With r²SCAN+rVV10, we obtain for Ba₂ZnTeO₆ [R3̄m] a volume of 13.9 Å³/atom.